First-principles data

formula	symmetry	case	theory	remark	result
Cd2 Mn3 Te5	Cm	indium substitutional on manganese (InMn) (site 3 of 3), substituted fraction x = 1/9	WC	not the ground state	net spin magnetic moment per cell 39.1 μB; maximum spin magnetic moment on a single atom 4.721 μB
Ga3AlN4	P3m1	neutral Ga vacancy (site 3 of 3), 32-atom cell	LDA	doubtful: the moment doesn't fit the electron count, so bands are partly filled on this k-mesh	net spin magnetic moment per cell 1.438 μB; maximum spin magnetic moment on a single atom 0.337 μB
AlTaO4	Pbcn	W substituting for Ta, 1 in 8	PBE+rVV10L	-	net spin magnetic moment per cell 1.002 μB; maximum spin magnetic moment on a single atom 0.716 μB
Al1 Ga3 O6	Cm	lead substitutional on gallium (PbGa) (site 2 of 3), substituted fraction x = 1/9	GGA-PBE	doubtful	net spin magnetic moment per cell 0.926 μB
Al3 Ga1 In2 N6	P3m1	selenium substitutional on nitrogen (SeN) (site 6 of 6), doped with 16.7% selenium	HSEsol	doubtful	net spin magnetic moment per cell 0.111 μB; maximum spin magnetic moment on a single atom 0.042 μB
Ge1 O4 Si1	I-4	aluminum substitutional on silicon (AlSi), 1-in-4 doping, with +2.25% equibiaxial strain parallel to (001)	LDA	-	net spin magnetic moment per cell 1 μB; maximum spin magnetic moment on a single atom 0.224 μB
S6 Sn2 Zr1	P-3m1	tantalum substitutional on zirconium (TaZr), substituted fraction x = 1/4	r2SCAN+rVV10	doubtful: the moment doesn't fit the electron count, so bands are partly filled on this k-mesh	net spin magnetic moment per cell 0.778 μB; maximum spin magnetic moment on a single atom 0.281 μB
Ge4 S2 Se1 Te1	Pm	neutral germanium vacancy (VGe) (site 1 of 4), 32-atom simulation cell	r2SCAN+rVV10	doubtful: the moment doesn't fit the electron count, so bands are partly filled on this k-mesh	net spin magnetic moment per cell 1.091 μB; maximum spin magnetic moment on a single atom 0.219 μB
Cu2 O1	Pn-3m	neutral hydrogen at an interstitial site (H_{i}), 24-atom simulation cell	GGA-PBEsol	doubtful: the moment doesn't fit the electron count, so bands are partly filled on this k-mesh	net spin magnetic moment per cell 0.576 μB; maximum spin magnetic moment on a single atom 0.114 μB
O8 Si2 Sn1 Ti1	Immm	boron substitutional on silicon (BSi), substituted fraction x = 1/6	GGA-PBE	-	net spin magnetic moment per cell 1 μB; maximum spin magnetic moment on a single atom 0.414 μB
Hf2 O8 Si1 Sn1	I-4m2	neutral hafnium vacancy (VHf) (4-fold site), 48-atom simulation cell	GGA-PBE	-	net spin magnetic moment per cell 4 μB; maximum spin magnetic moment on a single atom 0.348 μB
Ge5 N8 Si1	Pm	neutral nitrogen vacancy (VN) (site 6 of 8), 28-atom simulation cell	GGA-PBE	doubtful	net spin magnetic moment per cell 0.167 μB; maximum spin magnetic moment on a single atom 0.047 μB
M'-YTaO4	-	neutral tantalum antisite on the yttrium site (TaY), 24-atom simulation cell	GGA-PBE	-	net spin magnetic moment per cell 2 μB
Cd4 Mg1 Te5	I-4m2	antimony substitutional on tellurium (SbTe) (site 2 of 3), doped with 10% antimony	GGA-PBEsol	doubtful	net spin magnetic moment per cell 0.333 μB; maximum spin magnetic moment on a single atom 0.072 μB
rhombohedral LaAlO3	R-3c	cadmium substitutional on aluminum (CdAl), substituted fraction x = 1/8	AM05	-	net spin magnetic moment per cell 0.998 μB; maximum spin magnetic moment on a single atom 0.106 μB
Ge3 N8 Si3	R-3m	carbon substitutional on nitrogen (CN) (next to 2 Ge and 2 Si), doped with 3.12% carbon	GGA-PBEsol	-	net spin magnetic moment per cell 1 μB; maximum spin magnetic moment on a single atom 0.275 μB